PET-MAD-S 1.6 (machine-learned potential) run on Hf1 P2 Y1 [#166] finished: c44 = 94.30 GPa, Poisson's ratio (Voigt–Reuss–Hill average) = 0.242, longitudinal sound velocity vl (polycrystalline) = 5.428 km/s, polycrystalline transverse sound velocity = 3.166 km/s, θD from elastic constants = 384.8 K
PBEsol run on In6AlP6Sb [R3m] finished: formation energy per atom = -0.20 eV/atom
HSE06 run on Br1 Ca1 N1 Sr1 [#166] finished: formation energy per atom = -1.41 eV/atom
HSE06 run on Al5 In1 [#123] (remark: without LO-TO splitting) finished: maximum zone-center phonon frequency (no LO-TO splitting) = 312 cm^-1
HSE06 run on Bi2 Li1 O6 Ru1 [#146] (remark: not the ground state) finished: formation energy per atom = -1.21 eV/atom
HSE06 run on CdZn3S2Se2 [R3m] finished: c13 = 38.73 GPa, c33 = 123.3 GPa, c44 = 22.07 GPa, Poisson's ratio (Voigt–Reuss–Hill average) = 0.317, longitudinal sound velocity vl (polycrystalline) = 4.502 km/s, polycrystalline transverse sound velocity = 2.332 km/s
rVV10 run on HfTi2C2 [R-3m] finished: average DOS within approximately ±0.2 eV of the Fermi level = 0.589 states/eV per atom
HISS run on Ba4 Pt1 [#10] finished: average DOS within approximately ±0.2 eV of the Fermi level = 0.623 states/eV per atom
PET-OMAD-S (machine-learned potential) run on La2 Lu2 S4 Se1 Te1 [#5] finished: formation energy per atom = -1.79 eV/atom
HSE06 run on Ba1 In1 Mg1 Pt2 [#119] finished: formation energy per atom = -0.83 eV/atom
HSE06+D3 run on C1 O1 Te1 [#160] finished: min. optical phonon freq. at Γ (imag. as negative) = 69.10 cm^-1
PBEsol run on Fr1 Lu1 Se2 [#166], -0.8% biaxial strain in the (10-10) plane finished: ΔE vs. the undeformed cell = 1.051 meV per atom, mean in-plane stress (negative in compression) = -0.695 GPa
r2SCAN run on LiVCoAl [F-43m], +1.2% biaxial strain in the (001) plane finished: atomic volume = 11.9 Å3/atom
PBEsol run on Au2 Br6 Ge1 Sn1 [#148] finished: formation energy per atom = -0.44 eV/atom
HSE06 run on Mo2 Ta3 [#166] finished: c33 = 314.9 GPa, c44 = 125.1 GPa, Poisson's ratio (Voigt–Reuss–Hill average) = 0.338, longitudinal sound velocity vl (polycrystalline) = 4.920 km/s, polycrystalline transverse sound velocity = 2.434 km/s, θD from elastic constants = 317.2 K
HSEsol run on Al2 Ca1 Pt1 [#160], on the lattice of BaPtAl2 finished: average DOS within approximately ±0.2 eV of the Fermi level = 0.398 states/eV per atom, average Fermi velocity = 7.591 10⁵ m/s